Mo2Zn (P-3m1), (10-10) surface, 11.5 Å film by r2SCAN+D3(BJ) -> work function φ 3.86 eV
CeCsS₂ (#166) by GGA-PBEsol -> cell volume per atom 30.0 Å³/atom
Zr3S5Te (P31m) by rVV10 (remark: without LO-TO splitting) -> ω_max(Γ) 300 1/cm
Cd₂Na₂AsP (#115) by HSE -> calculated electronic band gap 0.51 eV